DFT results

Task: estimate the r2SCAN+SOC result for electron transport in ThZr2F12 (No. 12).
Answer: thermoelectric power at room temperature and a carrier density of 1e+18 cm⁻³ -629 uV/K, thermoelectric power at room temperature and a carrier density of 1e+19 cm⁻³ -431 uV/K, thermoelectric power at room temperature and a carrier density of 1e+20 cm⁻³ -237 uV/K and thermoelectric power at room temperature and a carrier density of 1e+21 cm⁻³ -65 uV/K

Task: estimate the r2SCAN result for SrAg2SnS4 (No. 23).
Answer: powder SHG coefficient 4.54 pm/V, maximum SHG coefficient d for parallel pump and harmonic polarizations 6.20 pm/V and Miller coefficient 0.032 pm/V